Computed values

r²SCAN predicts that O-site vacancy in amorphous quaternary In–W–Zn–O, In:W:Zn = 3:1:2 (sample size 24 (sites that can act as electron traps), Fermi level at E_C) (remark: a learned potential made the glass; not checked against measurements; single trapped electrons weren't searched, and may be lower in hybrids) has a share of sites whose stable charge is 0 of 50 % and a share of sites whose stable charge is +2 of 50 %.
HSE predicts that an O vacancy in amorphous In-Ga-Zn oxide (In:Ga:Zn = 1:3:6) (32 sampled sites that can trap electrons, Fermi level at the conduction band minimum) (remark: a learned potential made the glass; not checked against measurements) has a share of sites whose stable charge is 0 of 56 % and a share of sites whose stable charge is +2 of 44 %.